DFT results

r2SCAN+rVV10 run on I3O9Tl [R-3, rhombohedral] finished: B/G = 2.42, P-wave velocity VP = 3.16 km/s, shear wave velocity = 1.63 km/s, mean sound speed = 1.83 km/s, Debye temperature θD = 220 K, theoretical minimum κL = 0.58 W/(m K)
r²SCAN run on BPtRh2Sc [P4/mmm, tetragonal] finished: mean Sc Bader volume = 10.3 Å³, mean Rh Bader volume = 17.3 Å³, mean Pt Bader volume = 19.7 Å³, mean B Bader volume = 5.7 Å³
r²SCAN run on Tl2Sr(SeO4)2 [R-3m] finished: electron effective mass mn* (density of states) = 0.74 m_0, 300 K effective density of conduction-band states NC = 1.6e+19 per cm³, ΔE to next CB = 0.70 eV, valence-band hole effective mass = 4.2 m_0, m*_DOS,h = 13 m_0, valence band effective density of states Nv at 300 K = 1.2e+21 per cm³
r²SCAN run on Co2CuLa2 [Immm, orthorhombic] finished: slope of ln(magnetic moment) vs. ln(volume) = 1.57, incompressibility K = 69.1 GPa
r²SCAN run on Hf3Zr6O [Cmc21] (remark: metallic, and in good metals electrons carry most of the heat) finished: B/G = 1.90, P-wave velocity VP = 4.72 km/s, shear wave velocity = 2.62 km/s, mean sound speed = 2.92 km/s, Debye temperature θD = 315 K, theoretical minimum κL = 0.73 W/(m K)
r2SCAN+rVV10 shifted to the HSE06 gap run on GaPSSe3 [P1, triclinic] finished: n at 589 nm along the indicatrix axis 26° from the crystallographic c axis = 2.67, RI at 589 nm (vibration direction 35° from b) = 2.73, RI at 589 nm (vibration direction 21° from a) = 2.76
r2SCAN+rVV10 run on K2ScPaSe4 [P2/m] finished: atomic volume = 27 Å³/atom
r2SCAN+rVV10 run on Bi3Sb4Sn [Amm2, orthorhombic] finished: N(EF) = 0.42 per eV per atom
r²SCAN run on ordered Mg3In1.5Al0.5 [P-3m1, trigonal] finished: EFG Vzz (Al) = -1.87 ×10²¹ V/m², η of the EFG at Al = 0.00, absolute value of the nuclear quadrupole coupling constant of aluminum = 6.63 MHz, highest nuclear quadrupole resonance frequency of aluminum = 1.99 MHz
r²SCAN run on AlMn3Ni4 [I4/mmm, tetragonal] finished: spontaneous magnetization = 1.70 T, P(EF) = -19 %
r2SCAN+rVV10 run on C14H14N2O [P-1, triclinic] finished: mean C Bader volume = 9.2 Å³, mean H Bader volume = 6.5 Å³, mean O Bader volume = 16.2 Å³, mean N Bader volume = 16.8 Å³
r²SCAN run on CNa2O7PSc [P2_1/m, monoclinic] finished: electron mass parallel to the a-axis = 2.8 m_0, b-axis electron effective mass = 7.1 m_0